Computed values

## amorphous Si50B25P25 oxide
r²SCAN with HSE06's shift results
remark: a learned potential made the glass
calculated Tauc optical gap: 7.73 eV
refractive index n at λ = 633 nm: 1.473

## melt-quenched amorphous hafnium aluminum oxynitride (Al/(Hf+Al) = 0.38, N/(N+O) = 0.22)
r²SCAN with HSE06's shift results
remark: a learned potential made the glass
calculated Tauc optical gap: 4.08 eV
refractive index n at λ = 633 nm: 2.107

## melt-quenched amorphous Te0.55Ge0.25Se0.2
r²SCAN with HSE06's shift results
remark: a learned potential made the glass; this method failed a lab check: Tauc gap, between like materials
calculated Tauc optical gap: 0.792 eV

## melt-quenched amorphous Ga0.5Ge0.3W0.2O1.95
r²SCAN with HSE06's shift results
remark: a learned potential made the glass
calculated Tauc optical gap: 4.41 eV
refractive index n at λ = 633 nm: 1.829

## melt-quenched amorphous Si0.5K0.3P0.2O1.65
r²SCAN with HSE06's shift results
remark: a learned potential made the glass
calculated Tauc optical gap: 6.72 eV
refractive index n at λ = 633 nm: 1.481

## melt-quenched amorphous Te0.39As0.33Se0.28
r²SCAN with HSE06's shift results
remark: a learned potential made the glass; this method failed a lab check: Tauc gap, between like materials
calculated Tauc optical gap: 0.877 eV

## melt-quenched amorphous Se0.5Te0.33Ge0.17
r²SCAN with HSE06's shift results
remark: a learned potential made the glass; this method failed a lab check: Tauc gap, between like materials
calculated Tauc optical gap: 1.11 eV

## amorphous Ge49Te27Se24
r²SCAN with HSE06's shift results
remark: a learned potential made the glass; this method failed a lab check: Tauc gap, between like materials
calculated Tauc optical gap: 0.459 eV

## melt-quenched amorphous Zr0.5Bi0.4Ti0.1O1.8
r²SCAN with HSE06's shift results
remark: a learned potential made the glass
calculated Tauc optical gap: 3.66 eV
refractive index n at λ = 633 nm: 2.312

## amorphous Si69Ba31 oxynitride with 19% N
r²SCAN with HSE06's shift results
remark: a learned potential made the glass
calculated Tauc optical gap: 5.19 eV
refractive index n at λ = 633 nm: 1.687

## amorphous Si50Al35Y15 oxide
r²SCAN with HSE06's shift results
remark: a learned potential made the glass
calculated Tauc optical gap: 6.60 eV
refractive index n at λ = 633 nm: 1.608

## melt-quenched amorphous silicon aluminum oxynitride (Al/(Si+Al) = 0.39, N/(N+O) = 0.4)
r²SCAN with HSE06's shift results
remark: a learned potential made the glass
calculated Tauc optical gap: 5.30 eV
refractive index n at λ = 633 nm: 1.762

## amorphous B58Ca37Al5 oxynitride with 44% N
r²SCAN with HSE06's shift results
remark: a learned potential made the glass
calculated Tauc optical gap: 4.72 eV
refractive index n at λ = 633 nm: 1.790

## amorphous La64Nb36 oxide
r²SCAN with HSE06's shift results
remark: a learned potential made the glass
calculated Tauc optical gap: 4.75 eV
refractive index n at λ = 633 nm: 2.103

## melt-quenched amorphous Si0.51B0.39P0.1O1.85
r²SCAN with HSE06's shift results
remark: a learned potential made the glass
calculated Tauc optical gap: 8.03 eV
refractive index n at λ = 633 nm: 1.472

## amorphous Ge18Te50S32
r²SCAN with HSE06's shift results
remark: a learned potential made the glass; this method failed a lab check: Tauc gap, between like materials
calculated Tauc optical gap: 0.890 eV

## melt-quenched amorphous Ti0.5La0.41Hf0.09O1.79
r²SCAN with HSE06's shift results
remark: a learned potential made the glass
calculated Tauc optical gap: 4.48 eV
refractive index n at λ = 633 nm: 2.171

## melt-quenched amorphous Sb0.6S0.21As0.1Te0.09
r²SCAN with HSE06's shift results
remark: a learned potential made the glass; this method failed a lab check: Tauc gap, between like materials
calculated Tauc optical gap: 0.319 eV

## amorphous Zn50Ge25W20Al5 oxide
r²SCAN with HSE06's shift results
remark: a learned potential made the glass
calculated Tauc optical gap: 4.11 eV
refractive index n at λ = 633 nm: 1.854

## melt-quenched amorphous silicon aluminum oxynitride (Al/(Si+Al) = 0.05, N/(N+O) = 0.44)
r²SCAN with HSE06's shift results
remark: a learned potential made the glass
calculated Tauc optical gap: 5.00 eV
refractive index n at λ = 633 nm: 1.725

## amorphous As5S50Te45
r²SCAN with HSE06's shift results
remark: a learned potential made the glass; this method failed a lab check: Tauc gap, between like materials
calculated Tauc optical gap: 0.705 eV

## amorphous Al55B26Si19 oxynitride with 5% N
r²SCAN with HSE06's shift results
remark: a learned potential made the glass
calculated Tauc optical gap: 6.22 eV
refractive index n at λ = 633 nm: 1.609

## melt-quenched amorphous Te0.5Se0.35Ge0.15
r²SCAN with HSE06's shift results
remark: a learned potential made the glass; this method failed a lab check: Tauc gap, between like materials
calculated Tauc optical gap: 1.00 eV

## melt-quenched amorphous silicon yttrium aluminum oxynitride (Y/(Si+Y+Al) = 0.2, Al/(Si+Y+Al) = 0.12, N/(N+O) = 0.2)
r²SCAN with HSE06's shift results
remark: a learned potential made the glass
calculated Tauc optical gap: 5.57 eV
refractive index n at λ = 633 nm: 1.735